| compound | space group | system | method | result |
|---|---|---|---|---|
| Ru5Co3Ge2Si6 | No. 99 | - | DFT (r2SCAN) | near-Fermi-level density of states (DOS, window half-width ≈ 0.4 eV) 0.227 states/eV per atom; spin polarisation of the electronic states near the Fermi level 1.19 %; max. atomic spin moment m_s 1.100 Bohr magnetons |
| PtPdTeSe3 | No. 7 | neutral palladium self-interstitial, 24-atom cell | hybrid DFT (HSE06) | near-Fermi-level density of states (DOS, window half-width ≈ 0.4 eV) 0.186 states/eV per atom |
| Co3Pt2NiSi3 | No. 156 | - | hybrid DFT (HSE06) | near-Fermi-level density of states (DOS, window half-width ≈ 0.4 eV) 0.281 states/eV per atom |
| Zr4Bi2Sb | I-42d | P substituting for Sb, 1 in 4 | DFT (r2SCAN) | near-Fermi-level density of states (DOS, window half-width ≈ 0.4 eV) 0.690 states/eV per atom |